DFT results

amorphous InGaZnO4 quenched at 3 K/ps, O atom (of a hydroxyl; neighbours Zn at 1.97 Å (which has 4 O), In at 2.12 Å (6 O); H at 0.971 Å; 0.97 Å from the defect) at interstitial H (charge +1; as a hydroxyl; nearest metals Zn at 2.4 Å, In at 2.7 Å, Zn at 2.9 Å, Ga at 3.0 Å and Zn at 3.0 Å) | r2SCAN with half a core hole (remark: such values missed their lab check; a learned potential made the glass; includes a lasting rearrangement of the glass) | E_onset(with defect) − E_onset(without defect) for the same atom's O K-edge absorption 1.56 eV | O K-edge NEXAFS centroid shift referenced to the same atom without the defect 1.22 eV